DFT results

With DFT (r2SCAN), we obtain for monoclinic TiH2Se3 [P21] (element: Se) a mean screening shift of Se 3d5/2 of 0.67 eV.